1. the reaction MoH* + H* → Mo* + H2* on Mo(321): rev-vdW-DF2 (remark: this method missed its lab check; probably too high; no saddle, and the path may rise further) energy of the proposed path's top above the separately adsorbed reactants 1.08 eV
2. the reaction Me-amd* + H2O* → HMe-amd* + OH* on Ru(10-15), HMe-amd: N,N'-dimethylacetamidine, Me-amd: N,N'-dimethylacetamidinate: optB88-vdW//rev-vdW-DF2 (remark: the same calculation in rev-vdW-DF2 missed its lab check; no saddle, as the path falls straight to the products) energy of the proposed path's top above the separately adsorbed reactants 0.37 eV